Computed values

MS2 run on MgCdS2 (#59), (010) face, 13.2 Å film finished: IP = 5.5 eV
r2SCAN+D3(BJ) run on NbPo2H (#160), two-dimensional (2D) nanosheet, 1 layer finished: IP = 4.5 eV
r2SCAN run on CsBr2 (#139), (110) face, 13.8 Å film finished: IP = 5.8 eV
r2SCAN run on Cd2SeTe (#129), (100) face, 4.2 Å film finished: IP = 5.0 eV